Simulation summary

AgMgGaSe$_{3}$ in Cm was studied in ensemble Monte Carlo (on r²SCAN's valleys corrected by HSE06), where its fall of the electrons' velocity between the field of its maximum and twice that field equals 21 %, its maximum drift velocity of electrons equals 1.83 10⁷ cm/s, its field at which electrons reach 90% of their maximum velocity equals 25 kV/cm, its electron mobility along the field by Monte Carlo equals 830 cm²/(V s), its field at the electrons' peak velocity equals 35 kV/cm and its mean energy of electrons at 100 kV/cm equals 0.761 eV.

Zn$_{5}$TeSe$_{4}$ in I$\bar{4}$m2 was studied in ensemble Monte Carlo (on r²SCAN's valleys corrected by HSE06), where its fall of the electrons' velocity between the field of its maximum and twice that field equals 33 %, its maximum drift velocity of electrons equals 1.72 10⁷ cm/s, its field at which electrons reach 90% of their maximum velocity equals 20 kV/cm, its electron mobility along the field by Monte Carlo equals 920 cm²/(V s), its field at the electrons' peak velocity equals 26 kV/cm and its mean energy of electrons at 100 kV/cm equals 0.989 eV.

Within ensemble Monte Carlo (on r²SCAN's valleys corrected by HSE06), BaYCuSe$_{3}$ in Cmcm is found to have a fall of the electrons' velocity between the field of its maximum and twice that field of 29 %, a maximum drift velocity of electrons of 0.93 10⁷ cm/s, a field at which electrons reach 90% of their maximum velocity of 96 kV/cm, an electron mobility along the field by Monte Carlo of 84 cm²/(V s), a field at the electrons' peak velocity of 120 kV/cm and a mean energy of electrons at 100 kV/cm of 0.238 eV.

Mg$_{2}$ZnO$_{3}$ in Cmc2$_{1}$ was studied in ensemble Monte Carlo (on r²SCAN's valleys corrected by HSE06), where its fall of the electrons' velocity between the field of its maximum and twice that field equals 31 %, its maximum drift velocity of electrons equals 2.44 10⁷ cm/s, its field at which electrons reach 90% of their maximum velocity equals 410 kV/cm, its electron mobility along the field by Monte Carlo equals 310 cm²/(V s), its field at the electrons' peak velocity equals 540 kV/cm and its mean energy of electrons at 300 kV/cm equals 0.112 eV.

Within ensemble Monte Carlo (on r²SCAN's valleys corrected by HSE06), SrGa$_{2}$Te$_{4}$ in Cccm is found to have a fall of the electrons' velocity between the field of its maximum and twice that field of 24 %, a maximum drift velocity of electrons of 0.96 10⁷ cm/s, a field at which electrons reach 90% of their maximum velocity of 26 kV/cm, an electron mobility along the field by Monte Carlo of 360 cm²/(V s), a field at the electrons' peak velocity of 35 kV/cm and a mean energy of electrons at 20 kV/cm of 0.075 eV.

Within ensemble Monte Carlo (on r²SCAN's valleys corrected by HSE06), MgCdSi$_{2}$As$_{4}$ in I$\bar{4}$ is found to have a fall of the electrons' velocity between the field of its maximum and twice that field of 16 %, a maximum drift velocity of electrons of 0.99 10⁷ cm/s, a field at which electrons reach 90% of their maximum velocity of 28 kV/cm, an electron mobility along the field by Monte Carlo of 490 cm²/(V s), a mean energy of electrons at 100 kV/cm of 0.326 eV and a mean velocity of electrons over their first 50 nm at 100 kV/cm of 1.40 10⁷ cm/s.

Within ensemble Monte Carlo (on r²SCAN's valleys corrected by HSE06), AgZn$_{2}$GaS$_{4}$ in I$\bar{4}$2m is found to have a fall of the electrons' velocity between the field of its maximum and twice that field of 35 %, a maximum drift velocity of electrons of 1.90 10⁷ cm/s, a field at which electrons reach 90% of their maximum velocity of 47 kV/cm, an electron mobility along the field by Monte Carlo of 580 cm²/(V s), a field at the electrons' peak velocity of 63 kV/cm and a mean energy of electrons at 100 kV/cm of 0.797 eV.

CaCd$_{2}$As$_{2}$ in P$\bar{3}$m1 was studied in ensemble Monte Carlo (on r²SCAN's valleys corrected by HSE06), where its fall of the electrons' velocity between the field of its maximum and twice that field equals 24 %, its maximum drift velocity of electrons equals 2.04 10⁷ cm/s, its field at which electrons reach 90% of their maximum velocity equals 9.9 kV/cm, its electron mobility along the field by Monte Carlo equals 2700 cm²/(V s), its field at the electrons' peak velocity equals 14 kV/cm and its mean energy of electrons at 100 kV/cm equals 0.863 eV.

Within ensemble Monte Carlo (on r²SCAN's valleys corrected by HSE06), strontium thioaluminate in R$\bar{3}$m is found to have a fall of the electrons' velocity between the field of its maximum and twice that field of 32 %, a maximum drift velocity of electrons of 1.507 10⁷ cm/s, a field at which electrons reach 90% of their maximum velocity of 110 kV/cm, an electron mobility along the field by Monte Carlo of 180 cm²/(V s), a field at the electrons' peak velocity of 150 kV/cm and a mean energy of electrons at 100 kV/cm of 0.081 eV.

MgHgSi$_{2}$P$_{4}$ in I$\bar{4}$ was studied in ensemble Monte Carlo (on r²SCAN's valleys corrected by HSE06) (remark: with couplings borrowed from higher states), where its fall of the electrons' velocity between the field of its maximum and twice that field equals 12 %, its maximum drift velocity of electrons equals 1.089 10⁷ cm/s, its field at which electrons reach 90% of their maximum velocity equals 38 kV/cm, its electron mobility along the field by Monte Carlo equals 480 cm²/(V s), its mean energy of electrons at 100 kV/cm equals 0.232 eV and its mean velocity of electrons over their first 50 nm at 100 kV/cm equals 1.31 10⁷ cm/s.

In$_{3}$AlP$_{4}$ in P$\bar{4}$3m was studied in ensemble Monte Carlo (on r²SCAN's valleys corrected by HSE06), where its fall of the electrons' velocity between the field of its maximum and twice that field equals 30 %, its maximum drift velocity of electrons equals 1.85 10⁷ cm/s, its field at which electrons reach 90% of their maximum velocity equals 14 kV/cm, its electron mobility along the field by Monte Carlo equals 2200 cm²/(V s), its field at the electrons' peak velocity equals 21 kV/cm and its mean energy of electrons at 100 kV/cm equals 0.540 eV.

Sr$_{2}$CdAs$_{2}$ in Cmc2$_{1}$ was studied in ensemble Monte Carlo (on r²SCAN's valleys corrected by HSE06), where its fall of the electrons' velocity between the field of its maximum and twice that field equals 34 %, its maximum drift velocity of electrons equals 1.39 10⁷ cm/s, its field at which electrons reach 90% of their maximum velocity equals 16 kV/cm, its electron mobility along the field by Monte Carlo equals 870 cm²/(V s), its field at the electrons' peak velocity equals 22 kV/cm and its mean energy of electrons at 100 kV/cm equals 0.625 eV.

wolframite indium niobate was studied in ensemble Monte Carlo (on r²SCAN's valleys corrected by HSE06) (remark: with couplings borrowed from higher states), where its fall of the electrons' velocity between the field of its maximum and twice that field equals 9 %, its maximum drift velocity of electrons equals 0.63 10⁷ cm/s, its field at which electrons reach 90% of their maximum velocity equals 410 kV/cm, its electron mobility along the field by Monte Carlo equals 32 cm²/(V s), its mean energy of electrons at 300 kV/cm equals 0.065 eV and its mean velocity of electrons over their first 50 nm at 300 kV/cm equals 0.50 10⁷ cm/s.

Within ensemble Monte Carlo (on r²SCAN's valleys corrected by HSE06), gallium arsenide is found to have a fall of the electrons' velocity between the field of its maximum and twice that field of 28 %, a maximum drift velocity of electrons of 1.94 10⁷ cm/s, a field at which electrons reach 90% of their maximum velocity of 2.5 kV/cm, an electron mobility along the field by Monte Carlo of 9700 cm²/(V s), a field at the electrons' peak velocity of 3.5 kV/cm and a mean energy of electrons at 100 kV/cm of 0.701 eV.

Within ensemble Monte Carlo (on r²SCAN's valleys corrected by HSE06), Ag2HgSiS4 in I-42m is found to have a fall of the electrons' velocity between the field of its maximum and twice that field of 17 %, a maximum drift velocity of electrons of 1.50 10⁷ cm/s, a field at which electrons reach 90% of their maximum velocity of 50 kV/cm, an electron mobility along the field by Monte Carlo of 310 cm²/(V s), a mean energy of electrons at 100 kV/cm of 0.444 eV and a mean velocity of electrons over their first 50 nm at 100 kV/cm of 1.99 10⁷ cm/s.

Mg$_{2}$CdZn$_{2}$Se$_{5}$ in Imm2 was studied in ensemble Monte Carlo (on r²SCAN's valleys corrected by HSE06), where its fall of the electrons' velocity between the field of its maximum and twice that field equals 33 %, its maximum drift velocity of electrons equals 1.84 10⁷ cm/s, its field at which electrons reach 90% of their maximum velocity equals 37 kV/cm, its electron mobility along the field by Monte Carlo equals 600 cm²/(V s), its field at the electrons' peak velocity equals 49 kV/cm and its mean energy of electrons at 100 kV/cm equals 0.996 eV.